Simulation summary

Formula & Symmetry & System & lab value & Theory & Remark & Result \\
\hline
VNbCP & P-6m2 & biaxial ε∥ = -1.6%, (10-10) plane & - & DFT-PBEsol & - & density of states within about 0.2 eV of the Fermi energy 0.379 states/eV per atom; total energy per atom referenced to zero strain 9.106 meV atom⁻¹; average in-plane stress (tensile positive) -7.649 GPa \\
cubic Laves phase YAl2 & - & - & C11 171 GPa & DFT (r2SCAN) & - & density of states within about 0.2 eV of the Fermi energy 0.529 states/eV per atom; shear modulus (VRH average) 66.56 GPa; aggregate Young's modulus Y (VRH) 158.6 GPa; second-order elastic constant C11 190.1 GPa; second-order elastic constant C12 33.58 GPa; second-order elastic constant C44 59.74 GPa \\
NaTl-type LiIn & - & - & - & DFT-PBE & - & density of states within about 0.2 eV of the Fermi energy 0.208 states/eV per atom; ⟨vF⟩ 6.283 10⁵ m/s \\
In2Bi & P6/mmm & - & - & DFT-PBE & doubtful & density of states within about 0.2 eV of the Fermi energy 0.430 states/eV per atom \\